DFT results

Ni7Cu (Fm-3m) by PBEsol+SOC (remark: doubtful) -> density of states within about 0.2 eV of the Fermi level 1.390 states/eV per atom
ordered In0.8Al0.2P0.8Sb0.2 (Imm2), +1.5% uniaxial deformation along [010] by DFT (PBEsol) -> calculated smallest direct gap 0.268 eV
HfTaCS (P-6m2) by HSE06 hybrid DFT (remark: doubtful: it includes the strain energy of another functional's geometry) -> formation energy -1.16 eV/atom
Fe4HfSi3 (P4/mmm), (001)-plane biaxial strain: -3% by MS-PBEl -> volume 11.0 Å³/atom
TaNbCo3Cu (R3m), -1.5% biaxial strain in the (0001) plane by DFT (PBEsol) -> volume 12.2 Å³/atom
Co2CdGe2 (P-3m1) by HISS -> density of states within about 0.2 eV of the Fermi level 0.389 states/eV per atom
Na3In3SeS5 (P31m), at 1 GPa by HSE06 hybrid DFT -> lattice constant a 6.590 Å, lattice constant c 6.783 Å, density 4.249 g/cm³, mean distance to the nearest neighbour 2.685 Å, shortest distance from Na to its first shell of neighbours 2.851 Å, longest distance from Na to its first shell of neighbours 2.938 Å
ZrWIr6 (P-6m2) by HISS+SOC -> density of states within about 0.2 eV of the Fermi level 0.265 states/eV per atom
NiCN2 (nickel carbodiimide) (Cmcm) by DFT (PBEsol) -> formation energy 0.22 eV/atom
MgNbNi2 (P4/mmm) by PET-OMat-S (machine-learned potential) -> formation energy -0.15 eV/atom
AgGa2Ge (P4/mmm) by r2SCAN meta-GGA (remark: doubtful: it relaxed to a cell whose proportions differ from the given one's by over 8%) -> bulk modulus 74 GPa
Li2Ge4Sb5As (Cm) by DFT (PBEsol) -> bulk modulus 37 GPa